First-principles data

| compound | symmetry | case | functional | remark | result |
|---|---|---|---|---|---|
| cubic perovskite PbSnO3 | - | Pmmm initial structure | DFT-r2SCAN | doubtful: it includes the strain energy of another functional's geometry | enthalpy of formation -1.54 eV atom⁻¹ |
| SnSi5 | P3m1 | - | GFN1-xTB (tight binding) | without LO-TO splitting | highest phonon wavenumber at q = 0 (without LO–TO splitting) 466 cm^-1 |
| Sn2FeNbO6 | Pmm2 | - | DFT-r2SCAN | - | largest local spin magnetic moment μ_spin 4.031 μ_B |
| Sr2PdAu3Ge4 | Ibam | ordered Ibam structure with 50% unlike-atom pairs | PET-OMat-S (machine-learned potential) | - | Hill-averaged shear modulus G_H 22.16 GPa; Young's modulus E in the Hill approximation 59.88 GPa; maximum zone-centre phonon frequency ω_max of the modelled cell 193.1 cm^-1; energy relative to the C222 ordering -0.330 meV per atom; Hill-averaged Poisson ratio 0.351; longitudinal acoustic velocity (polycrystalline average) 3.295 km s⁻¹ |